Computed values

With r²SCAN+rVV10, we obtain for ZnDyRbTe3 [Cmcm] (at T = 300 K) a frequency below which heat is carried in 100 nm grains (50%) of 36 cm-1 and a frequency below which heat is carried in 100 nm grains (90%) of 88 cm-1.